Simulation summary

Task: estimate the r2SCAN+U result for AuCrO4 in P-1.
Answer: MFP above which phonons contribute half of κ<sub>L</sub> at 300 K from the Boltzmann transport equation with r²SCAN+U 62.8 nm and relative weight of four-phonon processes in the scattering of heat-conducting phonons at 300 K (r2SCAN+U Boltzmann transport) 4.1 %

Q: What does r2SCAN+U give for pyrochlore Y<sub>2</sub>Mn<sub>2</sub>O<sub>7</sub>?
A: The MFP above which phonons contribute half of κ<sub>L</sub> at 300 K from the Boltzmann transport equation with r²SCAN+U is 43.5 nm and the relative weight of four-phonon processes in the scattering of heat-conducting phonons at 300 K (r2SCAN+U Boltzmann transport) is 15.0 %.

Q: What does r2SCAN+U give for ScWO<sub>4</sub> in No. 65?
A: The MFP above which phonons contribute half of κ<sub>L</sub> at 300 K from the Boltzmann transport equation with r²SCAN+U is 37.0 nm and the relative weight of four-phonon processes in the scattering of heat-conducting phonons at 300 K (r2SCAN+U Boltzmann transport) is 5.1 %.

Q: What does r2SCAN+U give for cuprous chromite in No. 194?
A: The MFP above which phonons contribute half of κ<sub>L</sub> at 300 K from the Boltzmann transport equation with r²SCAN+U is 135.8 nm and the relative weight of four-phonon processes in the scattering of heat-conducting phonons at 300 K (r2SCAN+U Boltzmann transport) is 13.0 %.

Task: estimate the r2SCAN+U result for Y<sub>2</sub>CuGe<sub>4</sub>O<sub>12</sub> in No. 2.
Answer: MFP above which phonons contribute half of κ<sub>L</sub> at 300 K from the Boltzmann transport equation with r²SCAN+U 21.8 nm and relative weight of four-phonon processes in the scattering of heat-conducting phonons at 300 K (r2SCAN+U Boltzmann transport) 15.9 %

Q: What does r2SCAN+U give for huntite-type neodymium ferroborate?
A: The MFP above which phonons contribute half of κ<sub>L</sub> at 300 K from the Boltzmann transport equation with r²SCAN+U is 8.9 nm and the relative weight of four-phonon processes in the scattering of heat-conducting phonons at 300 K (r2SCAN+U Boltzmann transport) is 17.2 %.

Task: estimate the r2SCAN+U result for iron cobaltite in No. 74.
Answer: MFP above which phonons contribute half of κ<sub>L</sub> at 300 K from the Boltzmann transport equation with r²SCAN+U 189.6 nm, relative weight of four-phonon processes in the scattering of heat-conducting phonons at 300 K (r2SCAN+U Boltzmann transport) 3.4 % and increase in κ<sub>L</sub> for isotopically pure versus natural material at 300 K in r2SCAN+U 0.19 %

Q: What does r2SCAN+U give for Cd<sub>6</sub>MnO<sub>8</sub> in No. 225?
A: The MFP above which phonons contribute half of κ<sub>L</sub> at 300 K from the Boltzmann transport equation with r²SCAN+U is 54.5 nm and the relative weight of four-phonon processes in the scattering of heat-conducting phonons at 300 K (r2SCAN+U Boltzmann transport) is 9.0 %.

Task: estimate the r2SCAN+U result for Ba<sub>2</sub>SrY<sub>2</sub>Cu<sub>2</sub>PtO<sub>10</sub> in No. 12.
Answer: MFP above which phonons contribute half of κ<sub>L</sub> at 300 K from the Boltzmann transport equation with r²SCAN+U 23.7 nm, relative weight of four-phonon processes in the scattering of heat-conducting phonons at 300 K (r2SCAN+U Boltzmann transport) 7.4 % and proportion of r2SCAN+U κ<sub>lat</sub> remaining with grain-boundary scattering in 50 nm grains at 300 K 65.1 %

Task: estimate the r2SCAN+U result for SrCaNi(PO<sub>4</sub>)<sub>2</sub> in No. 2.
Answer: MFP above which phonons contribute half of κ<sub>L</sub> at 300 K from the Boltzmann transport equation with r²SCAN+U 17.3 nm and relative weight of four-phonon processes in the scattering of heat-conducting phonons at 300 K (r2SCAN+U Boltzmann transport) 12.0 %

Q: What does r2SCAN+U give for Na<sub>2</sub>Mn<sub>3</sub>O<sub>7</sub> in No. 2?
A: The MFP above which phonons contribute half of κ<sub>L</sub> at 300 K from the Boltzmann transport equation with r²SCAN+U is 52.0 nm, the relative weight of four-phonon processes in the scattering of heat-conducting phonons at 300 K (r2SCAN+U Boltzmann transport) is 7.7 % and the proportion of r2SCAN+U κ<sub>lat</sub> remaining with grain-boundary scattering in 50 nm grains at 300 K is 51 %.

Q: What does r2SCAN+U give for orthorhombic thulium orthochromite?
A: The MFP above which phonons contribute half of κ<sub>L</sub> at 300 K from the Boltzmann transport equation with r²SCAN+U is 86.3 nm and the relative weight of four-phonon processes in the scattering of heat-conducting phonons at 300 K (r2SCAN+U Boltzmann transport) is 10.3 %.

Q: What does r2SCAN+U give for Cu2CoSiO5 in C2/m?
A: The MFP above which phonons contribute half of κ<sub>L</sub> at 300 K from the Boltzmann transport equation with r²SCAN+U is 63.0 nm and the relative weight of four-phonon processes in the scattering of heat-conducting phonons at 300 K (r2SCAN+U Boltzmann transport) is 11.8 %.

Task: estimate the r2SCAN+U result for Sr2VO(PO4)2 in Cc.
Answer: MFP above which phonons contribute half of κ<sub>L</sub> at 300 K from the Boltzmann transport equation with r²SCAN+U 6.8 nm and relative weight of four-phonon processes in the scattering of heat-conducting phonons at 300 K (r2SCAN+U Boltzmann transport) 14.6 %

Q: What does r2SCAN+U give for Ca<sub>2</sub>MnTiO<sub>6</sub> in No. 14?
A: The MFP above which phonons contribute half of κ<sub>L</sub> at 300 K from the Boltzmann transport equation with r²SCAN+U is 30.1 nm and the relative weight of four-phonon processes in the scattering of heat-conducting phonons at 300 K (r2SCAN+U Boltzmann transport) is 7.3 %.

Task: estimate the r2SCAN+U result for BaMn<sub>2</sub>O(PO<sub>4</sub>)<sub>2</sub> in No. 5.
Answer: MFP above which phonons contribute half of κ<sub>L</sub> at 300 K from the Boltzmann transport equation with r²SCAN+U 13.5 nm and relative weight of four-phonon processes in the scattering of heat-conducting phonons at 300 K (r2SCAN+U Boltzmann transport) 14.4 %